Cl-substituted rutile TiO₂(110) (initially bare, 3.5 O/nm² replaced, 2 Cl per O), simulation cell with a 1.15 nm² cross-section parallel to the surface by r²SCAN+rVV10 (remark: sensitive to the slab's thickness) => number of broken back bonds in the cell 0.0
F/Ir(111) with 7.9 F atoms nm⁻² adsorbed on the originally clean surface, simulation cell with a 0.76 nm² cross-section parallel to the surface by r²SCAN+rVV10 => number of broken back bonds in the cell 0.0
F-bearing a-Al₂O₃ + 0.9 HF(ads)/nm² in a rearranged geometry, simulation cell with a 1.11 nm² cross-section parallel to the surface by r²SCAN+rVV10 (remark: a rebuilt layer, which a real surface needn't reach; one patch of a glass that a learned potential made) => number of broken back bonds in the cell 1
H/Al(111) with 10.9 H atoms nm⁻² adsorbed on the originally clean surface, simulation cell with a 0.83 nm² cross-section parallel to the surface by r²SCAN+rVV10 (remark: a rebuilt layer, which a real surface needn't reach) => number of broken back bonds in the cell 8
initially bare Si0.5Ge0.5(100), with buckled dimers (p(2×2)), after adsorbing 13.1 F per nm², simulation cell with a 1.23 nm² cross-section parallel to the surface by r²SCAN+rVV10 (remark: a rebuilt layer, which a real surface needn't reach; one random arrangement of the alloy) => number of broken back bonds in the cell 9
H/Rh(111) with 16.1 H atoms nm⁻² adsorbed on the originally clean surface, simulation cell with a 0.75 nm² cross-section parallel to the surface by r²SCAN+rVV10 (remark: r2SCAN+rVV10's magnetism here may be an artefact) => number of broken back bonds in the cell 0.0
rearranged form of bare β-Si3N4(0001), after replacing 2 N by 3 O at 2.0 places per nm², simulation cell with a 1.50 nm² cross-section parallel to the surface by r²SCAN+rVV10 (remark: a rebuilt layer, which a real surface needn't reach) => number of broken back bonds in the cell 5
initially bare Mo(110), after adsorbing 4.8 S per nm², 0.84 nm² cell by r²SCAN+rVV10 => number of broken back bonds in the cell 0.0
hydroxylated rutile SnO2(110), with 4.7 terminal OH and 4.7 bridging OH per nm², after adsorbing 3.1 HCl per nm², simulation cell with a 1.29 nm² cross-section parallel to the surface by r²SCAN+rVV10 (remark: sensitive to the slab's thickness) => number of broken back bonds in the cell 0.0
AlN(10-10), with one F on each top Al and one H on each top N, after replacing 3.2 N per nm² by 3 F each, 0.93 nm² cell by r²SCAN+rVV10 (remark: a rebuilt layer, which a real surface needn't reach) => number of broken back bonds in the cell 6
bixbyite-type In₂O₃(111) prefluorinated with 3.4 F/nm² in bridge sites, after uptake of 1.1 HF/nm², simulation cell with a 1.78 nm² cross-section parallel to the surface by r²SCAN+rVV10 (remark: a rebuilt layer, which a real surface needn't reach) => number of broken back bonds in the cell 4
initially bare Ge(100), with buckled dimers (p(2×2)), after adsorbing 7.8 Br per nm², 1.28 nm² cell by r²SCAN+rVV10 (remark: a rebuilt layer, which a real surface needn't reach) => number of broken back bonds in the cell 3
initially bare amorphous InGaZnO4, after replacing 0.9 O per nm² by 2 Cl each, 1.16 nm² cell by r²SCAN+rVV10 (remark: one patch of a glass that a learned potential made) => number of broken back bonds in the cell 0.0
aminated m-HfO₂(001) surface with 3.8 bridging NH₂ and 3.8 bridging OH groups per nm², following uptake of 3.8 HCl molecules per nm², simulation cell with a 1.05 nm² cross-section parallel to the surface by r²SCAN+rVV10 (remark: a rebuilt layer, which a real surface needn't reach; the starting surface has a lower form) => number of broken back bonds in the cell 4
F/Cu(110) with 11.2 F atoms nm⁻² adsorbed on the originally clean surface, simulation cell with a 0.72 nm² cross-section parallel to the surface by r²SCAN+rVV10 (remark: a rebuilt layer, which a real surface needn't reach) => number of broken back bonds in the cell 11
Cl/Ag(111) with 13.9 Cl atoms nm⁻² adsorbed on the originally clean surface, simulation cell with a 0.86 nm² cross-section parallel to the surface by r²SCAN+rVV10 (remark: a rebuilt layer, which a real surface needn't reach) => number of broken back bonds in the cell 48